DFT results

crystal, symmetry, system, theory, remark, result
Sb2AsTeS, C2/m, -, PET-OMat-S (machine-learned potential), doubtful: it includes the strain energy of another functional's geometry, formation enthalpy -0.09 eV/atom
Pd7CuAs2, I4/mmm, "Pb substituting for As, 1 in 6", r2SCAN+SOC, doubtful: it includes the strain energy of another functional's geometry, substitution energy E_sub 0.97 eV
Ba3W2O9, R-3c, "Sc substituting for Ba, 1 in 6", DFT-PBEsol, -, net magnetic moment of the simulation cell (spin only) 1 μ_B; largest local spin magnetic moment μ_spin 0.132 μ_B
Ti5AlPb2, I4/mcm, -, DFT-PBEsol, -, average DOS within approximately ±0.4 eV of the Fermi level 1.136 states/eV per atom; Voigt–Reuss–Hill shear modulus 61.32 GPa; polycrystalline Young's modulus (Hill) 156.1 GPa; C11 209.6 GPa; C12 86.20 GPa; C13 63.53 GPa
Ca5RhPd4 (101) surface, P4/mmm, 10.3 Å slab, DFT-HSE06, -, calculated band gap 0.00 eV
Ti3Cu4, I4/mmm, "W_Ti (10-fold site), 1-in-15 replacement", DFT-HSE06, -, average DOS within approximately ±0.4 eV of the Fermi level 0.306 states/eV per atom; electron spin polarization in an energy window around EF -5.20 %; largest local spin magnetic moment μ_spin 0.453 μ_B
AlSiO3, P-31m, -, TASK, -, conduction-band effective mass 1.18 m0
VNbO4, I41/a, "(001) surface, 10.1 Å film", BEEF-vdW, -, largest local spin magnetic moment μ_spin 1.786 μ_B
RbScF2Cl2, P4/mmm, -, evGW@r2SCAN, -, calculated band gap 10.34 eV
Sr2SiS4, Ama2, "neutral Va_Si, 28-atom cell, chemical potentials of the pure elements", r2SCAN+D3(BJ)-ATM, -, E_f 5.04 eV
KInSbH (11-20) surface, R3m, 9.1 Å slab, MS-PBEl, -, E_vac − E_CBM 2.66 eV
HfGe2Si3N8, R-3m, "Al_Si, 1-in-6 replacement", DFT-r2SCAN, -, substitution energy E_sub 0.47 eV